[HSE06] HfZrO4 (space group Pc), Al on Zr's site next to W on Hf's site, polar orthorhombic phase, Hf and Zr in alternate (001) planes, charge -1, spin 1, about C1 symmetry, nucleus: Zr with 7 O at 2.04 to 2.28 Å, 3.46 Å from the atom with the most spin: atomic spin population (Voronoi partitioning) = 0.005 electrons, local s-channel spin population (PAW-sphere projection) = 0.002 electrons, d contribution to the site's PAW-sphere spin magnetisation = 0.003 electrons
[PW6B95-D3(BJ)//ωB97X-D3(BJ)] TiBr4 + CH3CH2OH → Ti(CH3CH2O)Br3 + HBr (gas-phase protonolysis) (remark: the same calculation in ωB97M-V missed its lab check on transition metals' reaction enthalpies): ΔH_rxn at 298 K = -19.7 kJ mol⁻¹
[PBEsol] Fe adatom on Rh(100) (remark: the same calculation in r2SCAN+rVV10 missed its lab check on metal adatoms): adatom adsorption energy E_ads (gas-phase atom as zero, negative if bound) = -5.314 eV
[transition-state theory on ωB97M-V//r2SCAN+rVV10 with a CCSD(T) cluster correction] Ge(100)-(2×1), with one SH and one H on each dimer, and every SH on the same side of the row, reaction S-H* + InMe3 → S-InMe2* + CH4 (first ligand exchange), 1.28 nm² cell (remark: r2SCAN+rVV10 missed its lab check on barriers): log10 of the reaction rate per free site in s⁻¹ from the gas at 1 Torr and 100 °C = -1.7, log10 of the reaction rate per free site in s⁻¹ from the gas at 1 Torr and 200 °C = -1.5, log10 of the reaction rate per free site in s⁻¹ from the gas at 1 Torr and 300 °C = -1.3, log10 of the reaction rate per free site in s⁻¹ from the gas at 1 Torr and 400 °C = -1.2, log10 k (s⁻¹) for barrier crossing from the adsorbed state, 100 °C = 2.2, log10 k (s⁻¹) for barrier crossing from the adsorbed state, 200 °C = 4.4
[ωB97M-V//ωB97X-D3(BJ)] gaseous V(NH2NH)Cl3: ground-state spin multiplicity = 2
[LAK ΔSCF on r2SCAN geometries] amorphous In-Ga mixed oxide with a molar In-to-Ga ratio of 3:1, O atom (of those within 4 Å) whose 1s level changes most at an O vacancy (charge +2) (remark: not checked against measurements; a learned potential made the glass; some sites aren't minima in HSE06; some sites include a lasting rearrangement of the glass): 1-standard-deviation spread of the O 1s XPS chemical shift over 35 sites = 0.43 eV
[r2SCAN on r2SCAN+rVV10 geometries] bare W(110) surface, surface W atom (bonded to 10 W, and to C and Al of the adsorbate; 0.1 Å above the adsorbate-free surface's top heavy atom) beside intact adsorbed AlMe2Cl, surface concentration Γ = 0.88 nm⁻² (remark: at best metastable, as a reacted form is lower): ground-state QTAIM charge of W = 0.12 e, Bader atomic charge q(W) in the core-hole final state, hole charge counted = -0.50 e
[rev-vdW-DF2 on r2SCAN+rVV10 geometries] amorphous GeSe2, one triplet O2 molecule, at one cell's bottleneck, in a ring of 10 Ge and 10 Se atoms, centred 2.5 Å from the nearest atom of the undisturbed glass, closest contact O to Se 2.89 Å (remark: not checked against measurements; a learned potential made the glass; the search can miss sites where the gas takes an electron or reacts; the top is approximate, as no saddle converged): permeation barrier (highest point on the lowest-barrier path through the glass, relative to the free gas) = 0.20 eV, overall diffusion barrier along the optimal minimum-energy path (MEP) through the glass, referenced to the lowest-energy site = 0.43 eV
[binary-encounter-Bethe (BEB) theory on G0W0 levels//ωB97X-D3(BJ)] gaseous SbCl2(OtBu), name: (tert-butoxo)dichloroantimony (remark: not checked against measurements): Maxwellian EII rate coefficient at kT_e = 2 eV = 4.6e-16 m³/s, Maxwellian EII rate coefficient at kT_e = 3 eV = 4.3e-15 m³/s, Maxwellian EII rate coefficient at kT_e = 5 eV = 3.1e-14 m³/s, Maxwellian EII rate coefficient at kT_e = 10 eV = 1.7e-13 m³/s
[rev-vdW-DF2] reaction SiH3CH3* → CH3* + SiH3* on Ru/Si-terminated CsCl-type RuSi(110) precovered with 7.2 Cl per nm², in-plane cell area 0.97 nm² (remark: not checked against measurements; the layer rearranges into a higher form than its reference, and a lower one may exist; the surface itself rearranges): ΔE_rxn (species adsorbed separately) = 0.63 eV
[r2SCAN] amorphous In-Ga mixed oxide with a molar In-to-Ga ratio of 1:5, O atom (bonded to 1 In and 2 Ga; 2.09 Å from the defect) at interstitial H (charge -1; as a hydroxyl; nearest metals Ga at 2.5 Å, Ga at 2.6 Å, Ga at 2.8 Å, Ga at 3.0 Å and Ga at 3.2 Å) (remark: not checked against measurements; a learned potential made the glass; metals trap two of the electrons, and in HSE06 such forms are almost never as stable as charge +1; includes a lasting rearrangement of the glass; without the cell's charged background, about 0.2 eV higher per unit of positive charge; with the core hole its sign may differ): O 1s binding energy shift in the initial-state approximation, relative to the O mean in the pristine film = 0.15 eV, initial-state O 1s core-level binding energy shift relative to the same atom in the defect-free structure = 0.07 eV
[r2SCAN on HSE06 geometries] wurtzite AlN (space group P6_3mc, no. 186), Be dopant on an Al site next to a Mg dopant on an Al site, charge -1, spin 1/2, about Cs symmetry, nucleus: N with 3 Al at 1.84 to 1.87 Å and 1 Mg at 2.01 Å, 3.38 Å from the atom with the most spin, mean of 2 alike (remark: the sign means little, as η is near 1): e²Qq/h (¹⁴N) = -0.48 MHz
[ωB97M-V/C-PCM//B3LYP-D4 with no outer waters] reaction [Sr(H2O)9]²⁺ + C4H4O6²⁻ ⇌ [Sr(C4H4O6)(H2O)6] + 3 H2O in aqueous solution, ligand, in any protonation state: L-tartrate (remark: the same calculation in ωB97M-V/SMD missed its lab check): log10 of the stability constant at 25 °C = 7.9
[r2SCAN] HfO2 (space group Pca21), La on Hf's site next to N on O's site, in its lowest form at each charge (remark: not checked against measurements): charge-state transition level (2+/+) referenced to the VBM = 0.87 eV, pressure coefficient of ε(+2/+1) − EV = -1 meV/GPa, rate of change with pressure of EC − ET for the (+2/+1) level = 12 meV/GPa
[r2SCAN] amorphous Ga-Zn mixed oxide with a molar Ga-to-Zn ratio of 2:1, O atom (bonded to 1 Ga and 3 Zn at 1.93 to 2.02 Å), pristine structure from quench run 3 (remark: such values missed their lab check; a learned potential made the glass): ¹⁷O QCC (C_Q) = -2.67 MHz, quadrupole asymmetry parameter η = 0.80
[r2SCAN+rVV10//rev-vdW-DF2] cyclo[CH2CH2CH2CH2CH]* → cyclo[CH2CH2CH2CHCH]* + H* on Pt(111) (remark: not checked against measurements): ΔE_rxn (species adsorbed separately) = -0.58 eV
[rev-vdW-DF2] pristine Mo(110), band of the rock of CH3 bonded to C (mixed with the C-C stretch of CH3 bonded to C; the highest in wavenumber of 8 such; 2 modes per cell) at the reacting site after the step SiH3(NiPr2) → SiH3* + NiPr2*, in-plane cell area of 1.1 nm² (remark: such values missed their lab check in r2SCAN+rVV10; the product may have lower forms): intensity-weighted band centre (harmonic) = 1146 cm⁻¹
[HSE06] Te_Se–V_Se complex with both defects in the same Se plane of free-standing monolayer 2H-WSe2 (remark: such values missed their lab check): acceptor ionization energy (0/−) = 1.68 eV, charge-state transition level (0/−) under the CBM = 0.40 eV, vacuum-referenced (0/-1) charge transition level = -3.80 eV
[DD-PBE0 on HSE06 geometries] monoclinic ZrO2 (space group P21/c), Al on Zr's site next to C on O's site, charge +2, spin 1/2, on the O site with 3 Zr at a mean 2.09 Å, about C1 symmetry, nucleus: Zr with 7 O at 2.08 to 2.30 Å, 3.21 Å from the atom with the most spin (remark: the isotropic part lacks core polarization): Zr-91 spin-dipolar hyperfine constant A_dip (A∥ = A_iso + 2A_dip) = -2.51 MHz
[DD-RSH-CAM] ordered Mg0.5Zn0.5O (space group Pmc2_1, no. 26), H dopant on an O site, chemically ordered alloy, host site 2a with 2 Mg/2 Zn coordination, d_avg = 1.98 Å (remark: this method missed its lab check): highest stable charge state = 1 e, lowest stable defect charge state = 0.00 e
[HSE06-D3(BJ)//r2SCAN+rVV10] clean α-quartz SiO2(0001) terminated with Si–O–Si bridges, reaction SiH(NMe2)3 → SiH(NMe2)2* + NMe2* (dissociative adsorption), in-plane supercell area of 1.44 nm² (remark: not checked against measurements): pre-reaction adsorption energy (negative = energetically favorable) = -0.63 eV
[HSE06 ΔSCF on r2SCAN geometries] cubic GaP, Mg dopant on a Ga site next to a P-site vacancy, charge +2, atom: Ga with 3 P at 2.29 to 2.30 Å, 2.9 Å from the defect (remark: such values missed their lab check, which had only other elements; one k-point can split like atoms by about 0.3 eV): Ga 2p core-electron binding energy shift (ΔCEBE) relative to the pristine lattice = 1.26 eV
[r2SCAN] beta-Ga2O3 (space group C2/m, no. 12), Fe dopant on a Ga site next to a Hf dopant on a Ga site, most favourable atomic arrangement for each defect charge (remark: not checked against measurements): Ω_rel for q = +1 with EF at the valence-band maximum = 9.5 Å3, relaxation volume in charge state +1 with the Fermi level at the conduction band minimum = 16.7 Å3
[r2SCAN+rVV10//rev-vdW-DF2] H loss from Co(CH2CHCH2)(CO)3* to give Co(CH2CHCH)(CO)3* and H* on the Si-terminated (111) facet of CoSi2 already carrying 8.1 Cl adatoms per nm², in-plane cell area 1.49 nm² (remark: the same calculation in rev-vdW-DF2 missed its lab check on clean surfaces' barriers; the barrier may be too high, as the path starts above the reactants' lowest state; the layer rearranges into a higher form than its reference, and a lower one may exist; it binds differently on the clean surface): change in transition-state energy from the clean surface, with both energies relative to the gas = 2.70 eV